DFT results

Ta2Se2S (space group P21/m)
functional: r2SCAN
theoretical density: 9.38 g/cc
energy above the convex hull of competing phases: 19 meV per atom
cohesive energy: 5.75 eV/atom
total DOS at the Fermi energy: 0.34 per eV per atom

TiMg (space group P4/nmm)
functional: r2SCAN
theoretical density: 3.06 g/cc
energy above the convex hull of competing phases: 57 meV per atom
cohesive energy: 3.14 eV/atom
total DOS at the Fermi energy: 0.50 per eV per atom